{"formula": "Zr(NMe2)4 adsorbed on fluorinated wurtzite ZnO(10-10), with 11.9 F per nm²", "case": "coverage 0.50 per nm², intact", "xc": "r2SCAN+rVV10", "remark": "not checked against measurements; the surface is metastable, as it has a lower form; a bond of the surface opens", "adsorption energy (negative if bound) [eV]": -3.04}
{"formula": "SnPdY", "sg": "Pnma, #62", "case": "at the r2SCAN equilibrium geometry, lattice constants ordered b < a < c", "xc": "HSE06", "Fermi velocity averaged over the Fermi surface [×10⁵ m/s]": 6.53}
{"formula": "a-InGaO (In:Ga = 1:2)", "case": "O atom (bonded to 1 In and 2 Ga at 1.86 to 2.10 Å), defect-free, melt-quenched sample 1", "xc": "HSE06 on r2SCAN geometries", "remark": "such values missed their lab check; a learned potential made the glass", "¹⁷O quadrupolar coupling constant C_Q [MHz]": 6.46}
{"formula": "gas-phase reaction SiH3(NiPr2) + HF → SiH2F(NiPr2) + H2", "xc": "ωB97M-V//PBE0-D3(BJ)", "remark": "not checked against measurements; the barrier from the reactants' complex may be much higher", "ΔH‡ (298 K), one step, relative to separated reactants [kJ mol⁻¹]": 98.2, "Δ‡G (one step, 298 K, 1 bar, from separated reactants) [kJ mol⁻¹]": 144, "Δ‡G (one step, 500 K, 1 bar, from separated reactants) [kJ mol⁻¹]": 175, "Δ‡G (one step, 700 K, 1 bar, from separated reactants) [kJ mol⁻¹]": 207}
{"formula": "gas-phase dissociation TiCl(OMe)2 → Ti(OMe)2 + Cl", "xc": "CCSD(T)//ωB97X-D3(BJ)", "remark": "not checked against measurements", "0 K bond dissociation energy [eV]": 5.00}
{"formula": "gas-phase reaction Si(NCO)4 + NH3 → Si(NCO)3(NH2) + HNCO", "xc": "transition-state theory on CCSD(T)//PBE0-D3(BJ)", "remark": "not checked against measurements; the barrier from the reactants' complex may be much higher", "log10 of the pseudo-first-order rate constant in s⁻¹ at 100 Pa of co-reactant and 200 °C": -9.5, "log10 of the pseudo-first-order rate constant in s⁻¹ at 100 Pa of co-reactant and 300 °C": -7.5, "log10 of the pseudo-first-order rate constant in s⁻¹ at 100 Pa of co-reactant and 400 °C": -6.1}
{"formula": "TiN", "sg": "Fm-3m, #225", "case": "V_N–S complex, S neighboring 6 Ti, incl. N vacancy formation, μ_S from S2(g), μ_N from pure N", "xc": "RPBE on rescaled r2SCAN geometries", "remark": "not checked against measurements", "dissolution energy neglecting zero-point vibrations [eV]": 2.31, "solution energy E_sol with r²SCAN ZPE [eV]": 2.37}
{"formula": "C", "sg": "Fd-3m, #227", "case": "carbon–silicon complex (C_i–Si_C), charge -2, Cs symmetry, local vibrational mode: the 2nd highest of 2", "xc": "RPBE at r2SCAN's lattice", "harmonic wavenumber [cm-1]": 1633}
{"formula": "Ta(NH3)I2* → Ta(NH3)I* + I* on the N-terminated ε-TaN(10-11) surface", "xc": "rev-vdW-DF2", "remark": "this method missed its lab check", "transition-state energy relative to the adsorbed reactant [eV]": 0.03}
{"formula": "N2 on the silicon-terminated (021) surface of C49-phase TiSi2 (lattice parameters a < c < b)", "xc": "rev-vdW-DF2", "remark": "this method missed its lab check", "adsorption energy E_ads (negative = bound) [eV]": -0.41, "reaction energy of formation from gaseous NH3 and gaseous H2 [eV]": 1.28}
{"formula": "one Sc atom on suspended single-layer 1H-WS2 with two vertically aligned S vacancies, one per face", "xc": "r2SCAN+rVV10", "remark": "not checked against measurements", "energy barrier for passing through the monolayer from the landing site [eV]": 5.12}
{"formula": "SiO2/Si0.75Ge0.25(110) stack with the Si0.75Ge0.25 coherently strained to silicon", "case": "Ge atom (bonded to 3 Si at 2.42 to 2.69 Å and 1 Ge at 2.48 Å; 2.0 Å from the defect's centre; 6.2 Å into the Si0.75Ge0.25 from the interface) at a Si vacancy (charge -1; spin moment 1 μB; 4.5 Å into the Si0.75Ge0.25 from the interface) in a stack", "xc": "PBEsol ΔSCF on HSE06 geometries", "remark": "atoms' shifts narrowly missed their lab check; one small model of the interface", "Ge 2p binding-energy shift excluding final-state screening, vs. the same atom with no defect [eV]": -0.12, "final-state contribution to the Ge 2p core-level shift relative to the same atom without the defect [eV]": -0.15}
{"formula": "pair of neutral Mn and Ga atoms in vacuum", "case": "state: lowest found, energy reference: free atoms", "xc": "scalar-relativistic ωB97M-V", "remark": "not checked against measurements", "two-body interaction energy at 2 Å separation [eV]": 1.296, "two-body interaction energy at 2.2 Å separation [eV]": 0.231}
{"formula": "wurtzite GaN", "sg": "P63mc, #186", "case": "vacancy–oxygen complex (V_Ga–O_N), lowest-energy configuration for each charge state", "xc": "DD-r2SCAN", "remark": "the spin is unsure; not checked against measurements", "relaxation volume ΔV_rel of the 0 charge state [Å^3]": 2.3, "biaxial strain coefficient of the formation energy, (001) plane, tensile strain positive, charge state q = 0 [meV/%]": -57, "dE_f/dε for uniaxial stress ∥ [100] (ε > 0 in tension, q = 0, min. over orientations) [meV/%]": -30, "strain derivative of the defect formation energy for uniaxial stress along [100] (tensile strain positive), charge state 0, maximum over defect orientations [meV/%]": 3}
{"formula": "the reaction Si3H8* + Cl* → SiH3SiH2SiH2* + HCl* on Si-terminated ZrSi2(021) (axes c < a < b)", "xc": "harmonic transition-state theory on optB88-vdW//rev-vdW-DF2", "remark": "the same calculation in rev-vdW-DF2 missed its lab check on barriers; probably too high; only an estimate, as no saddle converged; further bonds break past the saddle", "base-10 logarithm of the per-site reverse rate constant in s⁻¹ at 300 °C and unit coverages": 10.7}
{"formula": "gaseous InMe2", "xc": "PBE0-D3(BJ)", "In-C bond length (central atom to ligand) [Å]": 2.196, "IAO atomic charge at the In center [e]": 0.63, "q(In) of the central atom from Bader analysis [e]": 0.77}
{"formula": "self-trapped holes (a peroxide at charge +2) in amorphous In-Ga-Zn oxide (In:Ga:Zn = 2:1:1)", "case": "on atoms within a few Å of an O site at the top of the valence band, originally bonded to Ga at 1.84 Å, Zn at 1.87 Å, Zn at 1.89 Å, Fermi level at the conduction band minimum, against the perfect film", "xc": "r2SCAN", "remark": "a learned potential made the glass; not checked against measurements, and a related check on crystals missed; one site in one model; the holes would rather be in the valence band", "formation energy at charge +2 [eV]": 2.24}
{"formula": "CHOH adsorbed on Mo(110) precovered with 5.3 Br per nm²", "case": "1.12 nm² cell", "xc": "optB88-vdW//rev-vdW-DF2", "remark": "the same calculation in rev-vdW-DF2 missed its lab check on clean surfaces; the layer rearranges into a higher form than its reference, and a lower one may exist; an adsorbed state may be short-lived", "ΔEf (vs. CH4(g), H2O(g), H2(g)) [eV]": 1.56, "weakening of adsorption relative to the clean surface (positive if weaker) [eV]": 0.57}
{"formula": "amorphous InGaZnO4 containing an H_i defect", "case": "168-atom cell, configuration 6, Fermi energy at the conduction band edge, ½H2 reference", "xc": "HSE06", "remark": "a learned potential made the glass; the activation energy is too high, to judge by measurements", "formation plus migration energy for long-range diffusion, from the lowest-energy site, charge state +1 [eV]": 0.37}
{"formula": "NiSi2", "case": "type A step (close-packed edge, {100}-type riser) between (111) terraces, unreconstructed fluorite lattice, single-height step modelled by a stepped (335) surface, terraces 12.1 Å across capped by a whole Si-Ni-Si triple layer, third most favourable edge in PBEsol with chemical potentials halfway between their limits, 4-coordinate Ni as the most undercoordinated atom, 1 Si atom missing per repeat compared with the bulk and terraces", "xc": "PBEsol", "remark": "the same calculation in r2SCAN+rVV10 missed its lab check", "step energy per repeat unit at the midpoint of the pure-element chemical potential limits [meV]": 1048, "step energy per unit length at chemical potentials midway between the pure-element limits [meV/Å]": 274.8, "nickel-rich step-edge formation energy per repeat (μ_Ni at its pure-element value) [meV]": 710, "silicon-rich step-edge formation energy per repeat (μ_Si at its pure-element value) [meV]": 1386}
{"formula": "gas-phase ligand exchange Nb((CH3)3CN)(N(CH3)2)3 + AlCl3 → Nb((CH3)3CN)(N(CH3)2)2Cl + Al(N(CH3)2)Cl2", "xc": "collision theory for hard spheres 5 Å across", "remark": "not checked against measurements; no saddle was found, and the real rate may be far lower; the pair may be trapped as a complex", "log10 of an upper bound on the high-pressure-limit rate coefficient in cm³ molecule⁻¹ s⁻¹ at 100 °C": -9.6, "log10 of an upper bound on the high-pressure-limit rate coefficient in cm³ molecule⁻¹ s⁻¹ at 200 °C": -9.6, "log10 of an upper bound on the high-pressure-limit rate coefficient in cm³ molecule⁻¹ s⁻¹ at 300 °C": -9.5, "log10 of an upper bound on the high-pressure-limit rate coefficient in cm³ molecule⁻¹ s⁻¹ at 400 °C": -9.5}
{"formula": "gaseous InMePh", "case": "name: methyl(phenyl)indium", "xc": "ωB97M-V//ωB97X-D3(BJ)", "cation energy change on optimisation from the neutral molecule's geometry [eV]": -1.13, "anion relaxation energy (E_relaxed − E_neutral geometry) [eV]": -0.42}
{"formula": "CO2 adsorbed on Si0.5Ge0.5(100)-(2×1), with one H on each dimer atom", "case": "coverage 0.82 per nm², intact", "xc": "ωB97M-V//r2SCAN+rVV10", "remark": "not checked against measurements; one random arrangement of the alloy", "adsorption energy (negative if bound) [eV]": -0.21}
{"formula": "an adatom of Sb on free-standing monolayer GaS", "xc": "rev-vdW-DF2", "remark": "not checked against measurements", "binding energy of the free neutral atom to the sheet (positive if bound) [eV]": 0.22}
{"formula": "bimolecular oxidative-addition reaction between PtCl2(CO)(g) and H2(g) producing PtH2Cl2(CO)(g)", "xc": "transition-state theory with Eckart tunneling on CCSD(T)//ωB97X-D3(BJ)", "remark": "the same calculation in ωB97M-V missed its lab check on rates; overstated, as the saddle lies below the reactants; may be far slower at low pressure; its basis overbinds saddles with such heavy atoms, so the barrier is probably too low", "log10 of the bimolecular rate constant in cm³/(molecule·s) at 100 °C (high-pressure limit)": -10.2, "log10 of the bimolecular rate constant in cm³/(molecule·s) at 200 °C (high-pressure limit)": -10.4, "log10 of the bimolecular rate constant in cm³/(molecule·s) at 300 °C (high-pressure limit)": -10.6, "log10 of the bimolecular rate constant in cm³/(molecule·s) at 400 °C (high-pressure limit)": -10.7}
{"formula": "fluorite-type CoSi2", "case": "indium substituting for cobalt (In_Co)", "xc": "r2SCAN", "remark": "not checked against measurements", "principal value of the isotropic elastic dipole tensor, P (positive = expansive) [eV]": 23.1}
{"formula": "amorphous In-Ga oxide (In:Ga = 1:1)", "case": "In atom (with a share of the trapped electrons; neighbours O at 2.12, 2.34, 2.34, 2.40 and 2.43 Å; nearest metal In at 2.93 Å; 4.24 Å from the defect) at interstitial H (charge -1; as a hydroxyl; nearest metals Ga at 2.5 Å, In at 2.6 Å, Ga at 2.8 Å, In at 3.2 Å and In at 3.3 Å)", "xc": "r2SCAN", "remark": "such values missed their lab check, which had only other elements; a learned potential made the glass; metals trap two of the electrons, and in HSE06 such forms are almost never as stable as charge +1", "¹¹⁵In quadrupolar coupling constant C_Q [MHz]": -265, "electric field gradient asymmetry parameter": 0.47}
{"formula": "gaseous SiEt3Cl", "case": "name: chlorotriethylsilane", "xc": "binary-encounter-Bethe (BEB) theory on Hartree-Fock orbitals with an ωB97M-V threshold", "remark": "not checked against measurements", "total cross section for ionization by electron impact at 70 eV [Å²]": 22.6, "total cross section for ionization by electron impact at 100 eV [Å²]": 21.9, "total cross section for ionization by electron impact at 200 eV [Å²]": 17.1, "total cross section for ionization by electron impact at 500 eV [Å²]": 9.89, "total cross section for ionization by electron impact at 1000 eV [Å²]": 5.95}
{"formula": "Ta2N", "sg": "P-31m, #162", "case": "vacancy-mediated migration of tungsten, substitutional on the Ta site, paired with V_Ta", "xc": "optB86b-vdW on r2SCAN geometries", "remark": "not checked against measurements", "vacancy–solute binding energy, positive for attraction [eV]": 0.21}
{"formula": "3-atom iridium cluster on the bare (0001) face of β-Si3N4", "case": "without surface reaction", "xc": "r2SCAN+rVV10", "remark": "this method missed its lab check; the surface is metastable, as it has a lower form", "energy of the heaped or upright form less the flat-lying form [eV]": 2.14}
{"formula": "free-standing (101) slab of tetragonal (P42/nmc) HfO2 with 4 cation layers", "case": "Miller indices referred to a 3.6 × 3.6 × 5.2 Å cell, clean surface", "xc": "HSE06 on r2SCAN+rVV10 geometries", "remark": "not checked against measurements; the k-mesh can miss a band edge", "average bulk-based EA of the two surfaces [eV]": 2.11}
{"formula": "the Σ9 (114)[1-10] symmetric tilt grain boundary in fcc Al", "xc": "RPBE", "remark": "the same calculation in r2SCAN missed its lab check", "EGB [J/m2]": 0.389}